Q: What does PET-OMat-S (machine-learned potential) give for a Pd2NiGe4(11-20) slab [R-3m] (9.6 Å film)?
A: The E_surf is 0.8 J m⁻².

Task: estimate the PBEsol result for a FeCoPt2(110) slab [Pmmm] (8.7 Å film).
Answer: calculated E_gap 0.0 eV

Q: What does MACE-MPA-0 (machine-learned potential) give for a neutral vacancy on the Ni sublattice (V_Ni) (site 2 of 2) in Ni3AgAl4 [P4/mmm] (32-atom cell, from the pure elements)?
A: The defect formation enthalpy ΔH_f is 1.3 eV.

Q: What does PBEsol give for BaZnGa [P63/mmc]?
A: The density of states within about 0.4 eV of the Fermi energy is 0.861 states/eV per atom.

Task: estimate the HSE06 result for Mg2MnIBr5 [Cm].
Answer: calculated E_gap 4.4 eV

Q: What does PBEsol give for Co substituting for Ir in TiIrCuAl [F-43m] (1 in 8)?
A: The energy of substitution is 1.0 eV.

Task: estimate the r2SCAN result for a Mg5Hf3(110) slab [P4/mmm] (11.0 Å film).
Answer: electron work function 3.8 eV

Task: estimate the r2SCAN result for HfCrFeAl [F-43m].
Answer: enthalpy of formation -0.2 eV per atom

Q: What does r2SCAN+D3(BJ) give for InGaSSe2 [R3m]?
A: The calculated E_gap is 1.0 eV.

Q: What does PBEsol give for Sc2IrO6 [P42/mnm] (remark: without LO-TO splitting)?
A: The highest-frequency Γ mode without LO–TO splitting is 754 1/cm.

Q: What does PBEsol give for a slab cut parallel to the (110) plane of Fe4CoAl (about 8 Å thick, with Sn for the outermost Al)?
A: The electron work function is 4.7 eV.

Q: What does sX-LDA give for the (110) surface of TlCl [Fm-3m] (11.2 Å film)?
A: The valence band maximum below the vacuum level is 5.8 eV.